Relaxed structures from a DFT study of pyridine adsorbed on fluorinated α-Al2O3(0001), with 5.1 terminal F and 5.1 bridging F per nm²

They can include metastable forms and reference structures, such as a clean host or a free molecule. Learned potentials proposed many of the starting structures, and made any amorphous part.

A slab (Al56C5F28H5NO70), relaxed in r2SCAN+rVV10 with the first 42 atoms held:
165
Lattice="12.5758 0 0 -6.2879 10.891 0 0 0 32" pbc="T T F"
F 8.126 1.446 5.001
F 3.639 3.002 5.001
F -0.848 4.56 5
F 7.23 6.113 5.001
F 2.74 7.672 5
F -1.755 9.225 5
F 6.331 10.783 5
Al 0.031 0.167 6.603
Al 8.114 1.724 6.604
Al 3.624 3.28 6.603
Al -0.867 4.836 6.604
Al 7.217 6.391 6.604
Al 2.726 7.947 6.604
Al -1.766 9.503 6.603
F 8.436 0.029 7.319
F 3.944 1.585 7.319
F -0.547 3.14 7.318
F 7.538 4.697 7.318
F 3.046 6.253 7.318
F -1.444 7.808 7.318
F 6.639 9.364 7.318
O 11.106 0.622 7.385
O 1.325 1.072 7.357
O 6.614 2.178 7.385
O 9.409 2.628 7.357
O 2.123 3.734 7.385
O 4.918 4.184 7.357
O -2.368 5.29 7.385
O 0.427 5.74 7.357
O 5.716 6.846 7.385
O -4.065 7.295 7.357
O 1.225 8.402 7.385
O 4.02 8.852 7.357
O -3.267 9.957 7.385
O -0.472 10.407 7.357
Al 5.508 1.033 8.221
Al 1.017 2.589 8.221
Al 9.102 4.145 8.221
Al 4.61 5.701 8.221
Al 0.118 7.257 8.221
Al -4.372 8.813 8.221
Al 3.712 10.369 8.221
Al 2.664 0.471 8.54
Al 10.748 2.028 8.541
Al 6.258 3.583 8.544
Al 1.762 5.136 8.545
Al -2.729 6.692 8.544
Al 5.358 8.249 8.54
Al 0.865 9.804 8.543
O 4.291 0.111 9.469
O 6.813 0.527 9.488
O 9.612 0.899 9.464
O -0.201 1.667 9.467
O 2.324 2.083 9.488
O 5.121 2.457 9.469
O 7.883 3.219 9.468
O 10.408 3.634 9.489
O 0.625 4.011 9.472
O 3.391 4.777 9.47
O 5.915 5.196 9.488
O 8.713 5.566 9.466
O -1.102 6.333 9.47
O 1.423 6.746 9.487
O 4.221 7.122 9.467
O 6.98 7.895 9.458
O -3.065 8.31 9.481
O -0.272 8.678 9.47
O 2.492 9.442 9.467
O 5.016 9.86 9.487
O -4.761 10.239 9.465
Al 0.015 0.012 10.29
Al 8.104 1.566 10.29
Al 3.611 3.123 10.295
Al -0.89 4.678 10.308
Al 7.205 6.24 10.297
Al 2.708 7.784 10.289
Al -1.783 9.343 10.295
Al 5.38 1.032 10.819
Al 0.882 2.589 10.82
Al 8.968 4.142 10.834
Al 4.486 5.695 10.823
Al -0.03 7.248 10.827
Al -4.502 8.816 10.809
Al 3.582 10.362 10.815
O 8.351 0.133 11.635
O 11.161 0.512 11.617
O 1.107 0.933 11.65
O 6.663 2.072 11.636
O 2.171 3.626 11.632
O 7.456 4.807 11.643
O -2.316 5.172 11.631
O 5.763 6.736 11.636
O 8.28 7.179 11.617
O 1.267 8.287 11.629
O 3.796 8.704 11.647
O 6.565 9.479 11.644
O -3.219 9.858 11.626
O -0.693 10.261 11.649
O 3.87 1.698 11.653
O 9.187 2.48 11.655
O -0.629 3.246 11.664
O 4.701 4.041 11.66
O 0.201 5.596 11.656
O 2.969 6.359 11.655
O -1.536 7.912 11.667
Al 2.732 0.575 12.573
Al 10.816 2.113 12.581
Al 6.355 3.688 12.598
Al 1.818 5.235 12.572
Al -2.706 6.775 12.622
Al 5.433 8.348 12.563
Al 0.937 9.9 12.566
Al 12.461 -0.001 12.879
Al 7.964 1.551 12.879
Al 3.484 3.122 12.886
Al -1.057 4.661 12.911
Al 7.104 6.229 12.898
Al 2.581 7.783 12.881
Al -1.914 9.343 12.882
O 6.863 0.406 13.729
F 9.556 0.951 13.741
O 2.374 1.981 13.738
O 5.972 5.09 13.74
F 8.659 5.825 13.694
O 1.48 6.644 13.74
O 5.066 9.75 13.719
O -0.415 1.504 13.764
F 5.043 2.573 13.818
O 7.672 3.05 13.797
O 10.465 3.496 13.783
F 0.547 4.126 13.807
O 3.163 4.632 13.768
O -1.316 6.187 13.774
F 4.133 7.233 13.83
O 6.751 7.753 13.76
O -3.014 8.233 13.751
F -0.348 8.791 13.828
O 2.268 9.295 13.754
F -4.839 10.352 13.812
O -2.214 10.863 13.759
Al 5.369 0.878 14.5
Al 0.865 2.434 14.498
Al 4.462 5.547 14.483
Al -0.025 7.104 14.488
Al -4.53 8.66 14.494
Al 3.569 10.186 14.518
Al 9.051 3.436 14.853
F 9.204 2.179 15.929
F 5.351 1.147 16.113
F 0.824 2.73 16.106
N 8.84 4.843 16.146
F 4.527 5.726 16.114
F -0.081 7.266 16.121
F -4.553 8.902 16.116
F 3.604 10.211 16.147
H 6.787 4.574 16.194
H -1.699 5.196 16.272
C 7.611 5.134 16.615
C -2.668 5.484 16.655
C 7.408 6.103 17.575
C -2.798 6.464 17.618
H 6.399 6.319 17.896
H -1.911 6.969 17.975
C 8.508 6.788 18.076
H -4.201 7.574 18.808

A slab (Al56C5F28H5NO70), relaxed in r2SCAN+rVV10 with the first 42 atoms held:
165
Lattice="12.5758 0 0 -6.2879 10.891 0 0 0 32" pbc="T T F"
F 8.126 1.446 5.001
F 3.639 3.002 5.001
F -0.848 4.56 5
F 7.23 6.113 5.001
F 2.74 7.672 5
F -1.755 9.225 5
F 6.331 10.783 5
Al 0.031 0.167 6.603
Al 8.114 1.724 6.604
Al 3.624 3.28 6.603
Al -0.867 4.836 6.604
Al 7.217 6.391 6.604
Al 2.726 7.947 6.604
Al -1.766 9.503 6.603
F 8.436 0.029 7.319
F 3.944 1.585 7.319
F -0.547 3.14 7.318
F 7.538 4.697 7.318
F 3.046 6.253 7.318
F -1.444 7.808 7.318
F 6.639 9.364 7.318
O 11.106 0.622 7.385
O 1.325 1.072 7.357
O 6.614 2.178 7.385
O 9.409 2.628 7.357
O 2.123 3.734 7.385
O 4.918 4.184 7.357
O -2.368 5.29 7.385
O 0.427 5.74 7.357
O 5.716 6.846 7.385
O -4.065 7.295 7.357
O 1.225 8.402 7.385
O 4.02 8.852 7.357
O -3.267 9.957 7.385
O -0.472 10.407 7.357
Al 5.508 1.033 8.221
Al 1.017 2.589 8.221
Al 9.102 4.145 8.221
Al 4.61 5.701 8.221
Al 0.118 7.257 8.221
Al -4.372 8.813 8.221
Al 3.712 10.369 8.221
Al 2.664 0.47 8.54
Al 10.746 2.027 8.543
Al 6.258 3.583 8.544
Al 1.761 5.136 8.545
Al -2.728 6.692 8.543
Al 5.358 8.249 8.539
Al 0.866 9.804 8.543
O 4.292 0.111 9.467
O 6.814 0.527 9.493
O 9.611 0.9 9.471
O -0.203 1.666 9.47
O 2.323 2.082 9.488
O 5.123 2.456 9.469
O 7.884 3.216 9.471
O 10.408 3.632 9.49
O 0.624 4.01 9.473
O 3.391 4.775 9.47
O 5.914 5.196 9.485
O 8.713 5.564 9.463
O -1.1 6.333 9.469
O 1.423 6.747 9.486
O 4.22 7.123 9.466
O 6.978 7.896 9.455
O -3.064 8.309 9.477
O -0.271 8.679 9.469
O 2.491 9.445 9.469
O 5.014 9.863 9.489
O -4.762 10.24 9.464
Al 0.014 0.011 10.291
Al 8.104 1.566 10.299
Al 3.611 3.121 10.292
Al -0.891 4.679 10.309
Al 7.205 6.24 10.294
Al 2.708 7.785 10.289
Al -1.784 9.342 10.291
Al 5.382 1.032 10.819
Al 0.88 2.59 10.82
Al 8.968 4.143 10.831
Al 4.486 5.693 10.821
Al -0.026 7.247 10.826
Al -4.506 8.814 10.808
Al 3.581 10.364 10.82
O 11.152 0.516 11.636
O 6.664 2.071 11.647
O 2.17 3.623 11.631
O 7.45 4.801 11.632
O -2.307 5.17 11.62
O 5.763 6.735 11.63
O 8.279 7.177 11.606
O 1.269 8.288 11.627
O 6.559 9.48 11.641
O -3.218 9.854 11.616
O 8.357 0.138 11.656
O 1.102 0.934 11.652
O 3.871 1.694 11.65
O 9.187 2.484 11.668
O -0.626 3.245 11.674
O 4.701 4.037 11.656
O 0.205 5.592 11.654
O 2.969 6.358 11.651
O -1.536 7.911 11.658
O 3.797 8.706 11.65
O -0.692 10.264 11.65
Al 2.729 0.565 12.565
Al 10.812 2.127 12.595
Al 6.352 3.692 12.597
Al 1.826 5.235 12.573
Al -2.7 6.774 12.611
Al 5.435 8.341 12.564
Al 0.93 9.899 12.571
Al 12.464 -0.001 12.883
Al 7.969 1.565 12.898
Al 3.488 3.122 12.879
Al -1.047 4.67 12.914
Al 7.099 6.227 12.893
Al 2.579 7.774 12.879
Al -1.919 9.329 12.877
F 8.674 5.781 13.623
O 6.864 0.413 13.746
O 2.387 1.973 13.731
O 5.968 5.09 13.734
O 1.477 6.638 13.735
O -3.021 8.221 13.742
O 5.071 9.745 13.726
O -2.227 10.849 13.75
F 9.539 0.975 13.812
O -0.419 1.506 13.779
F 5.039 2.562 13.826
O 7.672 3.062 13.813
O 10.457 3.515 13.793
F 0.551 4.117 13.823
O 3.169 4.628 13.763
O -1.31 6.195 13.768
F 4.138 7.233 13.816
O 6.758 7.75 13.754
F -0.347 8.796 13.807
O 2.261 9.286 13.757
F -4.838 10.348 13.796
Al 5.345 0.864 14.481
Al 0.886 2.428 14.482
Al 4.467 5.542 14.502
Al -0.024 7.103 14.504
Al -4.525 8.641 14.516
Al 3.567 10.173 14.488
Al 8.998 3.737 14.802
F 8.765 4.98 15.882
F 5.316 1.095 16.107
F 0.853 2.659 16.107
F 4.438 5.758 16.12
F -0.009 7.367 16.117
F -4.572 8.969 16.116
F 3.558 10.333 16.116
N 9.225 2.457 16.268
H 7.185 2.121 16.394
H -1.304 2.76 16.362
C 8.137 1.957 16.879
C 10.421 2.321 16.864
C 8.212 1.278 18.078
C 10.572 1.663 18.068
H 7.306 0.882 18.515
H 11.56 1.573 18.498
C 9.451 1.125 18.683
H 9.542 0.593 19.622

A slab (Al56C5F28H5NO70), relaxed in r2SCAN+rVV10 with the first 42 atoms held:
165
Lattice="12.5758 0 0 -6.2879 10.891 0 0 0 32" pbc="T T F"
F 8.126 1.446 5.001
F 3.639 3.002 5.001
F -0.848 4.56 5
F 7.23 6.113 5.001
F 2.74 7.672 5
F -1.755 9.225 5
F 6.331 10.783 5
Al 0.031 0.167 6.603
Al 8.114 1.724 6.604
Al 3.624 3.28 6.603
Al -0.867 4.836 6.604
Al 7.217 6.391 6.604
Al 2.726 7.947 6.604
Al -1.766 9.503 6.603
F 8.436 0.029 7.319
F 3.944 1.585 7.319
F -0.547 3.14 7.318
F 7.538 4.697 7.318
F 3.046 6.253 7.318
F -1.444 7.808 7.318
F 6.639 9.364 7.318
O 11.106 0.622 7.385
O 1.325 1.072 7.357
O 6.614 2.178 7.385
O 9.409 2.628 7.357
O 2.123 3.734 7.385
O 4.918 4.184 7.357
O -2.368 5.29 7.385
O 0.427 5.74 7.357
O 5.716 6.846 7.385
O -4.065 7.295 7.357
O 1.225 8.402 7.385
O 4.02 8.852 7.357
O -3.267 9.957 7.385
O -0.472 10.407 7.357
Al 5.508 1.033 8.221
Al 1.017 2.589 8.221
Al 9.102 4.145 8.221
Al 4.61 5.701 8.221
Al 0.118 7.257 8.221
Al -4.372 8.813 8.221
Al 3.712 10.369 8.221
Al 2.662 0.469 8.543
Al 10.749 2.026 8.539
Al 6.255 3.583 8.543
Al 1.767 5.139 8.544
Al -2.73 6.692 8.545
Al 5.357 8.249 8.543
Al 0.867 9.805 8.539
O 4.288 0.11 9.469
O 6.81 0.528 9.489
O 9.61 0.905 9.464
O -0.199 1.667 9.467
O 2.323 2.083 9.493
O 5.12 2.456 9.471
O 7.882 3.222 9.47
O 10.408 3.638 9.487
O 0.632 4.012 9.469
O 3.393 4.773 9.471
O 5.916 5.188 9.49
O 8.708 5.566 9.473
O -1.1 6.331 9.47
O 1.423 6.751 9.486
O 4.222 7.12 9.463
O 6.985 7.889 9.468
O -3.067 8.302 9.486
O -0.271 8.679 9.466
O 2.487 9.452 9.455
O 5.02 9.866 9.477
O -4.762 10.235 9.469
Al 0.013 0.007 10.292
Al 8.099 1.567 10.291
Al 3.612 3.123 10.299
Al -0.88 4.676 10.292
Al 7.193 6.235 10.309
Al 2.713 7.796 10.294
Al -1.783 9.341 10.29
Al 5.378 1.03 10.82
Al 0.891 2.587 10.819
Al 8.964 4.146 10.82
Al 4.477 5.7 10.831
Al -0.005 7.249 10.821
Al -4.517 8.803 10.827
Al 3.579 10.37 10.808
O 8.356 0.145 11.641
O 11.155 0.519 11.617
O 6.66 2.073 11.636
O -0.62 3.25 11.65
O 2.173 3.627 11.646
O -2.321 5.179 11.631
O 2.958 6.357 11.632
O 5.778 6.726 11.62
O 1.272 8.291 11.63
O 3.788 8.733 11.606
O -3.222 9.844 11.627
O 1.105 0.929 11.651
O 3.866 1.693 11.656
O 9.187 2.49 11.651
O 4.696 4.04 11.668
O 7.458 4.801 11.674
O 0.209 5.593 11.656
O 8.29 7.148 11.655
O -1.522 7.914 11.651
O 6.549 9.468 11.658
O -0.694 10.262 11.65
Al 2.727 0.564 12.571
Al 10.814 2.121 12.565
Al 6.32 3.683 12.596
Al 1.86 5.247 12.597
Al -2.665 6.791 12.572
Al 5.384 8.331 12.61
Al 0.944 9.897 12.564
Al 7.972 1.556 12.883
Al 3.478 3.12 12.897
Al -1.002 4.678 12.878
Al 7.037 6.226 12.914
Al 2.608 7.783 12.894
Al -1.912 9.331 12.88
Al 6.166 10.886 12.878
F 4.183 7.337 13.623
O 6.868 0.411 13.725
O 2.373 1.968 13.745
O 10.472 3.529 13.731
O 1.477 6.646 13.734
O -3.014 8.195 13.735
O 5.064 9.778 13.742
F 9.534 1.013 13.795
O -0.43 1.514 13.751
F 5.048 2.531 13.811
O 7.666 3.063 13.779
F 0.548 4.118 13.825
O 3.18 4.616 13.814
O 5.964 5.072 13.792
F 8.635 5.673 13.824
O -1.322 6.184 13.762
O 6.775 7.751 13.768
F -0.352 8.789 13.816
O 2.267 9.306 13.755
F -4.837 10.351 13.807
O -2.229 10.842 13.757
Al 5.365 0.839 14.488
Al 0.855 2.421 14.481
Al 8.972 3.983 14.482
Al -0.024 7.097 14.502
Al -4.515 8.659 14.504
Al 3.56 10.197 14.516
Al 4.504 5.294 14.802
F 4.265 6.535 15.881
F 5.36 1.003 16.116
F 0.833 2.656 16.106
F 8.946 4.215 16.107
F -0.054 7.315 16.12
F -4.5 8.922 16.117
F 3.513 10.526 16.116
N 4.749 4.017 16.268
H 6.789 4.365 16.341
H 2.717 3.638 16.414
C 3.677 3.498 16.891
C 5.954 3.908 16.852
C 3.78 2.828 18.093
C 6.132 3.258 18.056
H 2.887 2.415 18.543
H 7.126 3.191 18.476
C 5.028 2.702 18.686
H 5.139 2.177 19.626

A slab (Al56C5F28H5NO70), relaxed in r2SCAN+rVV10 with the first 42 atoms held:
165
Lattice="12.5758 0 0 -6.2879 10.891 0 0 0 32" pbc="T T F"
F 8.126 1.446 5.001
F 3.639 3.002 5.001
F -0.848 4.56 5
F 7.23 6.113 5.001
F 2.74 7.672 5
F -1.755 9.225 5
F 6.331 10.783 5
Al 0.031 0.167 6.603
Al 8.114 1.724 6.604
Al 3.624 3.28 6.603
Al -0.867 4.836 6.604
Al 7.217 6.391 6.604
Al 2.726 7.947 6.604
Al -1.766 9.503 6.603
F 8.436 0.029 7.319
F 3.944 1.585 7.319
F -0.547 3.14 7.318
F 7.538 4.697 7.318
F 3.046 6.253 7.318
F -1.444 7.808 7.318
F 6.639 9.364 7.318
O 11.106 0.622 7.385
O 1.325 1.072 7.357
O 6.614 2.178 7.385
O 9.409 2.628 7.357
O 2.123 3.734 7.385
O 4.918 4.184 7.357
O -2.368 5.29 7.385
O 0.427 5.74 7.357
O 5.716 6.846 7.385
O -4.065 7.295 7.357
O 1.225 8.402 7.385
O 4.02 8.852 7.357
O -3.267 9.957 7.385
O -0.472 10.407 7.357
Al 5.508 1.033 8.221
Al 1.017 2.589 8.221
Al 9.102 4.145 8.221
Al 4.61 5.701 8.221
Al 0.118 7.257 8.221
Al -4.372 8.813 8.221
Al 3.712 10.369 8.221
Al 2.664 0.47 8.54
Al 10.746 2.027 8.543
Al 6.258 3.583 8.544
Al 1.761 5.136 8.545
Al -2.728 6.692 8.543
Al 5.358 8.249 8.539
Al 0.865 9.804 8.543
O 4.292 0.111 9.467
O 6.814 0.527 9.493
O 9.611 0.9 9.471
O -0.203 1.666 9.47
O 2.323 2.082 9.488
O 5.123 2.456 9.469
O 7.884 3.216 9.471
O 10.408 3.632 9.49
O 0.624 4.01 9.473
O 3.391 4.775 9.47
O 5.914 5.196 9.485
O 8.713 5.564 9.463
O -1.1 6.333 9.469
O 1.423 6.747 9.487
O 4.22 7.123 9.466
O 6.979 7.896 9.455
O -3.064 8.309 9.477
O -0.271 8.679 9.469
O 2.491 9.445 9.469
O 5.014 9.863 9.489
O -4.762 10.24 9.464
Al 0.014 0.011 10.291
Al 8.104 1.567 10.3
Al 3.611 3.121 10.292
Al -0.891 4.679 10.309
Al 7.205 6.24 10.294
Al 2.708 7.785 10.29
Al -1.784 9.342 10.292
Al 5.382 1.032 10.819
Al 0.88 2.59 10.82
Al 8.968 4.144 10.831
Al 4.486 5.694 10.821
Al -0.026 7.247 10.827
Al -4.506 8.814 10.808
Al 3.581 10.364 10.82
O 11.152 0.516 11.636
O 6.664 2.071 11.647
O 2.17 3.623 11.631
O 7.449 4.801 11.632
O -2.307 5.17 11.621
O 5.763 6.736 11.63
O 8.279 7.177 11.606
O 1.269 8.288 11.627
O 6.559 9.48 11.641
O -3.218 9.854 11.617
O 8.357 0.138 11.656
O 1.102 0.934 11.652
O 3.871 1.694 11.651
O 9.187 2.485 11.669
O -0.626 3.245 11.674
O 4.7 4.037 11.656
O 0.205 5.592 11.655
O 2.969 6.358 11.651
O -1.536 7.912 11.658
O 3.796 8.706 11.65
O -0.692 10.264 11.651
Al 2.729 0.565 12.565
Al 10.812 2.127 12.595
Al 6.351 3.692 12.597
Al 1.825 5.235 12.573
Al -2.701 6.774 12.611
Al 5.434 8.341 12.564
Al 0.93 9.9 12.571
Al 12.464 -0.001 12.883
Al 7.97 1.565 12.898
Al 3.488 3.122 12.879
Al -1.048 4.67 12.915
Al 7.098 6.228 12.893
Al 2.579 7.775 12.88
Al -1.919 9.329 12.878
F 8.673 5.781 13.624
O 6.864 0.413 13.746
O 2.387 1.973 13.732
O 5.968 5.09 13.734
O 1.476 6.639 13.735
O -3.021 8.221 13.742
O 5.071 9.746 13.726
O -2.227 10.849 13.75
F 9.539 0.975 13.812
O -0.419 1.506 13.779
F 5.04 2.562 13.826
O 7.673 3.063 13.813
O 10.458 3.514 13.794
F 0.551 4.117 13.823
O 3.169 4.629 13.763
O -1.31 6.194 13.769
F 4.138 7.233 13.817
O 6.757 7.75 13.755
F -0.347 8.796 13.808
O 2.261 9.286 13.757
F -4.838 10.348 13.796
Al 5.345 0.864 14.481
Al 0.886 2.428 14.482
Al 4.466 5.542 14.502
Al -0.024 7.103 14.505
Al -4.525 8.641 14.517
Al 3.567 10.173 14.489
Al 8.999 3.737 14.803
F 8.78 4.982 15.882
F 5.314 1.097 16.107
F 0.851 2.66 16.107
F 4.438 5.76 16.12
F -0.008 7.366 16.118
F -4.573 8.969 16.116
F 3.558 10.336 16.116
N 9.219 2.457 16.27
H 7.179 2.122 16.395
H -1.31 2.757 16.363
C 8.13 1.96 16.881
C 10.415 2.32 16.866
C 8.204 1.285 18.082
C 10.565 1.665 18.071
H 7.298 0.891 18.521
H 11.553 1.574 18.501
C 9.443 1.132 18.688
H 9.534 0.602 19.628
